Calculated properties

Formula	Space group	System	Functional	Remark	Result
bixbyite indium oxide	No. 206	Si-Ge pair (Si$_\text{In}$–Ge$_\text{In}$), charge +2, C1 symmetry, atom: the defect's Si, with 4 O as neighbours	r²SCAN	-	single-atom spring constant k$_{max}$ along the stiffest direction with all other atoms clamped 34.6 eV/Å²; on-site force constant along the intermediate principal axis (all other atoms fixed) 32.5 eV/Å²; minimum principal value of the onsite force-constant tensor Φ$_{ii}$ (all other atoms clamped) 29.6 eV/Å²
S replacing Ni at the coincident-site interface formed by Si-terminated NiSi$_2$(111) and Ta-terminated WC-type TaN(0001)	-	area per solute 0.88 nm², supercell with 7:12 surface cells, rotation angle 10.9°, in-plane strains in TaN of -1% and -1%	RPBE	the same calculation in r2SCAN missed its lab check; an idealized interface, with no sites tried inside the TaN; the conductor would break within itself first	Rice-Wang ΔW$_{sep}$ per solute, solute retained on the cleaved TaN surface (< 0 embrittling) -3.29 eV
amorphous In-Ga oxide (In:Ga = 1:5)	-	H atom (of a hydroxyl; nearest O at 1.002 and 1.62 Å; its O has Ga at 1.84 Å (which has 4 O), Ga at 1.95 Å (4 O)) at an O vacancy holding two H (charge +2; as one H on metal and a hydroxyl; the missing O was bonded to 3 Ga; nearest metals Ga at 1.8 Å, Ga at 2.1 Å, Ga at 2.1 Å, Ga at 3.1 Å and Ga at 3.6 Å)	r²SCAN	such values missed their lab check, which had only other elements; a learned potential made the glass	C_Q (e²qQ/h) of ²H 0.183 MHz; EFG tensor asymmetry 0.11
amorphous SiO2 with 4.1 Si-CH3 per nm²	-	etch step (*O)2Si(CH3)2 + HF(g) + NH3(g) → (*O)2SiF(CH3) + CH4(g) + NH3(g) (HF replacing CH3, with NH3 as the proton's relay), at the Si that starts bonded to O at 1.64, O at 1.65, C at 1.84 and C at 1.85 Å, whose 1.84 Å bond breaks, 1.45 nm² cell	HSE06-D3(BJ)//r2SCAN+rVV10 with a CCSD(T) cluster correction	not checked against measurements; one patch of a glass that a learned potential made; one site of one small amorphous model	total adsorption energy of the two co-adsorbed reactants (negative for exothermic adsorption) -1.09 eV